DFT results

crystal & space group & case & functional & remark & result \\
\hline
InGaZnO4 & P2/m & Si on Ga's site next to interstitial O, Ga and Zn ordered in rows, charge 0, spin 1/2, about C1 symmetry, nucleus: O with 2 Ga at 1.86 to 2.10 Å and 2 Zn at 1.93 to 2.01 Å, 4.61 Å from the atom with the most spin & PBEsol on HSE06 geometries & this charge is never the stable one & isotropic hyperfine parameter a for ¹⁷O -8.18 MHz; oxygen-17 anisotropic hyperfine constant b, defined by A∥ = a + 2b -5.32 MHz; CQ(¹⁷O) -1.85 MHz; N↑ − N↓ in the atom's Voronoi cell 0.031 electrons \\
amorphous SiO2 functionalized with Si-CH3 at 4.1 groups per nm² & - & etch step (*O)2Si(CH3)2 + HF(g) + HF(g) → (*O)2SiF(CH3) + CH4(g) + HF(g) (HF replacing CH3, with a second HF as the proton's relay), reacting Si: initial d(Si-O) = 1.64, 1.65 Å, d(Si-C) = 1.84, 1.85 Å, 1.85 Å bond broken, 1.45 nm² supercell & HSE06-D3(BJ)//r2SCAN+rVV10 with a CCSD(T) cluster correction & not checked against measurements; may include the release of crowding strain; one patch of a glass that a learned potential made; one site of one small amorphous model & reaction energy from separated reactants to separated products -1.62 eV; ΔE (separated reactants → adsorbed products) -2.11 eV \\